First-principles data

the gas-phase reaction SiMe3I → SiMe3 + I was studied in PBE0-D3(BJ), where its Si-I bond distance to the departing ligand in the reactant complex equals 2.475 angstrom, its total WMBO to the leaving ligand equals 0.91, its reciprocal of the compliance constant of the bond that breaks equals 164 N/m, its net charge on the dissociating ligand in the undissociated reactant from Bader analysis equals -0.66 e and its electronic dissociation energy with fragments kept at their geometries in the reactant equals 370 kJ mol⁻¹.